Calculated properties

Task: estimate the r2SCAN-D4//ωB97X-D3(BJ) result for dissociative electron attachment to gas-phase SiH$_{2}$(NH$_{2}$)$_{2}$ yielding H⁻ and SiH(NH$_{2}$)$_{2}$ (remark: not checked against measurements).
Answer: minimum energy thermochemically required for the reaction at 0 K 3.07 eV

Q: What does PBE0-D3(BJ)//ωB97X-D3(BJ) give for the Rh(CO)⁺ + C$_{2}$H$_{4}$ + 2e⁻ channel in electron ionization of gas-phase Rh(C$_{2}$H$_{4}$)(CO) (remark: not checked against measurements)?
A: The minimum energy thermochemically required for the reaction at 0 K is 9.26 eV.

Q: What does r2SCAN-D4//ωB97X-D3(BJ) give for fragmentation of a free FeO molecule into Fe⁺ + O⁻ by inelastic electron scattering (remark: not checked against measurements; the double hybrid and the other functionals disagree; a ground state's spin is unsure)?
A: The minimum energy thermochemically required for the reaction at 0 K is 11.19 eV.

Task: estimate the B2GP-PLYP-D3(BJ)//ωB97X-D3(BJ) result for the gas-phase dissociative ionization e⁻ + NbO(OMe)3 → Nb(OMe)3⁺ + O + 2 e⁻ (remark: not checked against measurements).
Answer: minimum energy thermochemically required for the reaction at 0 K 13.43 eV

Task: estimate the B2GP-PLYP-D3(BJ)//ωB97X-D3(BJ) result for the gas-phase dissociative ionization e⁻ + Ru(allyl)I(CO) → RuI(CO)⁺ + allyl + 2 e⁻ (remark: not checked against measurements).
Answer: minimum energy thermochemically required for the reaction at 0 K 11.83 eV

Q: What does PBE0-D3(BJ)//ωB97X-D3(BJ) give for dissociative ionization of gaseous CrOCl into CrO + Cl⁺ + 2 e⁻ by electron impact (remark: not checked against measurements)?
A: The minimum energy thermochemically required for the reaction at 0 K is 17.23 eV.

Task: estimate the r2SCAN-D4//ωB97X-D3(BJ) result for dissociative ionization of gas-phase Ti(O)H by electron impact to give TiO⁺ + H + 2e⁻ (remark: not checked against measurements).
Answer: minimum energy thermochemically required for the reaction at 0 K 9.40 eV

Q: What does B2GP-PLYP-D3(BJ)//ωB97X-D3(BJ) give for the gas-phase dissociative electron attachment e⁻ + TeMe(vinyl) → TeMe + C2H3⁻ (remark: not checked against measurements)?
A: The minimum energy thermochemically required for the reaction at 0 K is 2.03 eV.

Q: What does r2SCAN-D4//ωB97X-D3(BJ) give for electron-impact dissociative attachment of AsFBr₂ gas forming AsBr₂ and F⁻ (remark: not checked against measurements)?
A: The minimum energy thermochemically required for the reaction at 0 K is 1.12 eV.

Task: estimate the CCSD(T)//ωB97X-D3(BJ) result for the gas-phase dissociative ionization e⁻ + GaCl(NMe2) → GaCl⁺ + NMe2 + 2 e⁻ (remark: not checked against measurements).
Answer: minimum energy thermochemically required for the reaction at 0 K 10.84 eV

Task: estimate the CCSD(T)//ωB97X-D3(BJ) result for the dissociative (e,2e) ionization of gas-phase GaH$_{3}$(NH$_{3}$) to NH$_{3}$⁺ and neutral GaH$_{3}$ (remark: not checked against measurements).
Answer: minimum energy thermochemically required for the reaction at 0 K 10.97 eV

Q: What does B2GP-PLYP-D3(BJ)//ωB97X-D3(BJ) give for the gas-phase ion-pair dissociation e⁻ + SbOCl → SbCl⁺ + O⁻ + e⁻ (remark: not checked against measurements)?
A: The minimum energy thermochemically required for the reaction at 0 K is 11.49 eV.

Task: estimate the B2GP-PLYP-D3(BJ)//ωB97X-D3(BJ) result for the reaction GeF$_{3}$(NH$_{2}$)(g) + e⁻ → GeF$_{3}$⁻(g) + NH$_{2}$(g) (remark: not checked against measurements).
Answer: minimum energy thermochemically required for the reaction at 0 K 0.13 eV

Task: estimate the r2SCAN-D4//ωB97X-D3(BJ) result for the gas-phase ion-pair dissociation e⁻ + PbH$_{4}$ → PbH$_{3}$⁺ + H⁻ + e⁻ (remark: not checked against measurements).
Answer: minimum energy thermochemically required for the reaction at 0 K 9.62 eV

Q: What does PBE0-D3(BJ)//ωB97X-D3(BJ) give for the gas-phase dissociative ionization e⁻ + MoO2(OiPr) → MoO2⁺ + OiPr + 2 e⁻ (remark: not checked against measurements)?
A: The minimum energy thermochemically required for the reaction at 0 K is 13.12 eV.

Task: estimate the B2GP-PLYP-D3(BJ)//ωB97X-D3(BJ) result for dissociative electron attachment to gas-phase NbH$_{2}$ yielding H⁻ and NbH (remark: not checked against measurements).
Answer: minimum energy thermochemically required for the reaction at 0 K 2.14 eV

Q: What does CCSD(T)//ωB97X-D3(BJ) give for the gas-phase ion-pair dissociation e⁻ + HfOI → HfO⁺ + I⁻ + e⁻ (remark: not checked against measurements)?
A: The minimum energy thermochemically required for the reaction at 0 K is 7.54 eV.

Q: What does CCSD(T)//ωB97X-D3(BJ) give for dissociative electron attachment to gas-phase OsOCl yielding Cl⁻ and OsO (remark: not checked against measurements; some of this molecule's thresholds have a large triples correction; a ground state's spin is unsure; lacks the spin-orbit correction)?
A: The minimum energy thermochemically required for the reaction at 0 K is 0.83 eV.

Q: What does r2SCAN-D4//ωB97X-D3(BJ) give for the gas-phase dissociative electron attachment e⁻ + GeMe2I → GeMeI + CH3⁻ (remark: not checked against measurements)?
A: The minimum energy thermochemically required for the reaction at 0 K is 1.86 eV.

Q: What does r2SCAN-D4//ωB97X-D3(BJ) give for the gas-phase dissociative electron attachment e⁻ + InMe3(SMe2) → InMe2(SMe2) + CH3⁻ (remark: not checked against measurements)?
A: The minimum energy thermochemically required for the reaction at 0 K is 2.64 eV.

Task: estimate the ωB97M-V//ωB97X-D3(BJ) result for the gas-phase dissociative ionization e⁻ + InCl(NEt2) → In(NEt2) + Cl⁺ + 2 e⁻ (remark: not checked against measurements).
Answer: minimum energy thermochemically required for the reaction at 0 K 15.46 eV

Task: estimate the B2GP-PLYP-D3(BJ)//ωB97X-D3(BJ) result for the gas-phase dissociative electron attachment e⁻ + toluene → Ph + CH3⁻ (remark: not checked against measurements).
Answer: minimum energy thermochemically required for the reaction at 0 K 4.40 eV

Q: What does PBE0-D3(BJ)//ωB97X-D3(BJ) give for the gas-phase dissociative ionization e⁻ + AlH3(NCMe) → AlH2(NCMe) + H⁺ + 2 e⁻ (NCMe: acetonitrile) (remark: not checked against measurements)?
A: The minimum energy thermochemically required for the reaction at 0 K is 16.80 eV.

Q: What does r2SCAN-D4//ωB97X-D3(BJ) give for the gas-phase dissociative ionization e⁻ + PH2(SMe) → PH(SMe)⁺ + H + 2 e⁻ (remark: not checked against measurements)?
A: The minimum energy thermochemically required for the reaction at 0 K is 10.72 eV.